clean Mo(110), reaction [C4H9O3P]H* + MoF6 → [C4H9O3P]MoF5* + HF at a full inhibitor layer of butylphosphonic acid (bound by BuPO3H2 → PC4H10O3* + ½ H2; 5.9 per nm²), 1.54 nm² cell, gas at 10 Pa by transition-state theory on optB88-vdW//r2SCAN+rVV10 (remark: not checked against measurements; each molecule is taken to wait as the bound ion; from a constrained structure, not a true saddle; its electronic state is in doubt; with estimated vibrations) -> log10 of the reactive uptake coefficient at 400 °C -28.7